Calculated properties

* Nb₄CN₃ [#164], under biaxial strain of -2.4% in the (112̄0) plane, other dimensions fixed: GGA-PBE average DOS within approximately ±0.2 eV of the Fermi level 0.293 states/eV per atom, elastic strain energy 31.02 meV atom⁻¹, mean in-plane stress (negative in compression) -20.12 GPa